Compound  Symmetry  Theory  Valence-band separation Ev1 − Ev2 [eV]
HfMg3N6Ti2  C2/m  r2SCAN meta-GGA  0.00
As4Ca8H2O  I4/mmm  r2SCAN meta-GGA  0.12